First-principles data

crystal & symmetry & theory & remark & highest Γ-point phonon frequency [cm^-1] \\
\hline
Co2CuSn4 & R-3m & GGA-PBEsol & without LO-TO splitting & 224 \\